According to r2SCAN+rVV10, a bilayer of MoSiGeN4 (N-Si-N-Mo-N-Ge-N from the bottom) on MoSi2N4 with its upper layer shifted 5/12 of the cell's long diagonal from AbBcBbA AcCbCcA stacking (sites lettered from the bottom, anions in capitals, strained to a common lattice, AbBcBbA BaAcAaB is at 1/3) (remark: not checked against measurements) has an E_rel (reference: AbBcBbA BaAcAaB stacking) of 15.41 meV per unit cell, an interlayer separation measured between the facing planes of atoms of 2.963 angstrom and an electrostatic potential jump from the vacuum below to the vacuum above of -580.2 mV.